First-principles data

PBEsol gives monoclinic Au<sub>4</sub>Ag<sub>2</sub>In<sub>3</sub> (C2/m, #12) (remark: without LO-TO splitting) a highest zone-center phonon frequency of 168 cm-1.
PET-OMat-S (machine-learned potential) gives hexagonal MoIr<sub>3</sub>Co<sub>2</sub> (P-6m2, #187) (remark: without LO-TO splitting) a highest zone-center phonon frequency of 250 cm-1.
PET-OMat-S (machine-learned potential) gives orthorhombic In<sub>6</sub>NSb<sub>5</sub> (Pmmm, #47) (remark: without LO-TO splitting) a highest zone-center phonon frequency of 123 cm-1.
r2SCAN predicts that monoclinic CuZnInSe<sub>3</sub> (Cm, #8) (remark: without LO-TO splitting) has a highest zone-center phonon frequency of 228 cm-1.
LDA gives AlB2-type chromium diboride (P6/mmm, #191) (biaxial ε<sub>∥</sub> = -1.5%, (0001) plane) (remark: without LO-TO splitting) a highest zone-center phonon frequency of 1001 cm-1.
PBEsol gives rhombohedral LaCdPTe (R-3m, #166) (remark: without LO-TO splitting) a highest zone-center phonon frequency of 241 cm-1.
r2SCAN predicts that trigonal YbGa<sub>2</sub>P<sub>2</sub> (P-3m1, #164) (remark: without LO-TO splitting) has a highest zone-center phonon frequency of 326 cm-1.
PBEsol gives tetragonal BeZnTe<sub>2</sub> (P-4m2, #115) (biaxial ε<sub>∥</sub> = +0.75%, (001) plane) (remark: without LO-TO splitting) a highest zone-center phonon frequency of 464 cm-1.